r2SCAN on r2SCAN+rVV10 geometries predicts that a surface Cu atom (bonded to 12 Cu; 1.7 Å below the surface's top heavy atom; one of 16 alike) of bare Cu(100) surface has a ground-state q_Bader(Cu) of 0.02 e and a final-state partial charge on Cu from Bader analysis, including the charge of the core hole of 0.55 e.